At the r2SCAN meta-GGA level, EuCuTeO₆ (P-31c) (at 300 K) shows a lattice thermal conductivity within one 100 nm grain (a) of 6.5 W/(m K), a lattice thermal conductivity within one 100 nm grain (b) of 6.5 W/(m K) and a lattice thermal conductivity within one 100 nm grain (c) of 5.2 W/(m K).

At the r2SCAN meta-GGA level, LiBeP (P4/nmm) (at 300 K) shows a lattice thermal conductivity within one 100 nm grain (a) of 8.9 W/(m K), a lattice thermal conductivity within one 100 nm grain (b) of 8.9 W/(m K) and a lattice thermal conductivity within one 100 nm grain (c) of 3.6 W/(m K).

According to r2SCAN+U, MgMnF₆ (R-3) (at 600 K) has a lattice thermal conductivity within one 100 nm grain (a) of 3.2 W/(m K), a lattice thermal conductivity within one 100 nm grain (b) of 3.2 W/(m K) and a lattice thermal conductivity within one 100 nm grain (c) of 4.1 W/(m K).

According to r2SCAN+rVV10, Rb₅Au₃O₂ (Pbam) (at 300 K) has a lattice thermal conductivity within one 100 nm grain (a) of 0.39 W/(m K), a lattice thermal conductivity within one 100 nm grain (b) of 0.42 W/(m K) and a lattice thermal conductivity within one 100 nm grain (c) of 0.48 W/(m K).

At the r2SCAN meta-GGA level, MgGeP₂ (P-4m2) (at 300 K) shows a lattice thermal conductivity within one 100 nm grain (a) of 17 W/(m K), a lattice thermal conductivity within one 100 nm grain (b) of 17 W/(m K) and a lattice thermal conductivity within one 100 nm grain (c) of 8.8 W/(m K).

According to r2SCAN+U, MgFe2O5 (Cmcm) (at 300 K) has a lattice thermal conductivity within one 100 nm grain (a) of 4.3 W/(m K), a lattice thermal conductivity within one 100 nm grain (b) of 5.1 W/(m K) and a lattice thermal conductivity within one 100 nm grain (c) of 5.7 W/(m K).

At the r2SCAN meta-GGA level, BaMgPF (P4/nmm) (at 600 K) shows a lattice thermal conductivity within one 100 nm grain (a) of 2.8 W/(m K), a lattice thermal conductivity within one 100 nm grain (b) of 2.8 W/(m K) and a lattice thermal conductivity within one 100 nm grain (c) of 0.82 W/(m K).

At the r2SCAN+rVV10 level, Sr₂BiGaS₅ (Cmc2₁) (at 300 K) shows a lattice thermal conductivity within one 100 nm grain (a) of 2.3 W/(m K), a lattice thermal conductivity within one 100 nm grain (b) of 0.73 W/(m K) and a lattice thermal conductivity within one 100 nm grain (c) of 0.83 W/(m K).

At the r2SCAN+U level, CoGaAlO4 (P41) (at 300 K) shows a lattice thermal conductivity within one 100 nm grain (a) of 9.4 W/(m K), a lattice thermal conductivity within one 100 nm grain (b) of 9.4 W/(m K) and a lattice thermal conductivity within one 100 nm grain (c) of 9.9 W/(m K).

According to r2SCAN meta-GGA, Zn₃Se₂S (Cc) (at 600 K) has a lattice thermal conductivity within one 100 nm grain (a) of 3.6 W/(m K), a lattice thermal conductivity within one 100 nm grain (b) of 3.3 W/(m K) and a lattice thermal conductivity within one 100 nm grain (c) of 3.5 W/(m K).

At the r2SCAN meta-GGA level, PdAu₂F₈ (P2₁/c) (at 300 K) shows a lattice thermal conductivity within one 100 nm grain (a) of 0.83 W/(m K), a lattice thermal conductivity within one 100 nm grain (b) of 1.9 W/(m K) and a lattice thermal conductivity within one 100 nm grain (c) of 1.6 W/(m K).

At the r2SCAN+rVV10 level, Cs₃As₂Cl₉ (P-3m1) (at 300 K) shows a lattice thermal conductivity within one 100 nm grain (a) of 0.49 W/(m K), a lattice thermal conductivity within one 100 nm grain (b) of 0.49 W/(m K) and a lattice thermal conductivity within one 100 nm grain (c) of 0.44 W/(m K).